Simulation summary

When an isolated pair of neutral H and Br atoms (lowest electronic state found, classical scattering by the repulsive part of the potential, by centre-of-mass energy) is calculated with scalar-relativistic Hartree-Fock (remark: not checked against measurements), the diffusion cross section at 100 eV is 0.935 Å², the diffusion cross section at 300 eV is 0.407 Å², the diffusion cross section at 1000 eV is 0.141 Å² and the diffusion cross section at 3000 eV is 0.0450 Å².
When the potassium–krypton neutral-atom pair in isolation (lowest electronic state found, classical scattering by the repulsive part of the potential, by centre-of-mass energy) is calculated with scalar-relativistic Hartree-Fock (remark: not checked against measurements), the diffusion cross section at 100 eV is 4.69 Å², the diffusion cross section at 300 eV is 2.58 Å², the diffusion cross section at 1000 eV is 1.21 Å² and the diffusion cross section at 3000 eV is 0.578 Å².
We ran scalar-relativistic PBE0 on the chlorine–zirconium neutral-atom pair in isolation (lowest electronic state found, classical scattering by the repulsive part of the potential, by centre-of-mass energy) (remark: not checked against measurements) and found that its diffusion cross section at 100 eV is 4.06 Å², its diffusion cross section at 300 eV is 2.44 Å², its diffusion cross section at 1000 eV is 1.20 Å² and its diffusion cross section at 3000 eV is 0.574 Å².
When the helium–arsenic neutral-atom pair in isolation (lowest electronic state found, classical scattering by the repulsive part of the potential, by centre-of-mass energy) is calculated with scalar-relativistic CCSD(T) (remark: not checked against measurements), the diffusion cross section at 100 eV is 1.37 Å², the diffusion cross section at 300 eV is 0.660 Å², the diffusion cross section at 1000 eV is 0.246 Å² and the diffusion cross section at 3000 eV is 0.0892 Å².